Calculated properties

HSEsol predicts that HfRuCoAl (F-43m) has an aggregate compressional wave velocity VP of 6.081 km s⁻¹, a polycrystalline shear wave velocity of 3.570 km s⁻¹ and a Debye temperature (elastic) of 489.9 K.
PET-OMat-S (machine-learned potential) gives CaYCuAl (F-43m) an aggregate compressional wave velocity VP of 4.721 km s⁻¹, a polycrystalline shear wave velocity of 2.570 km s⁻¹ and a Debye temperature (elastic) of 299.0 K.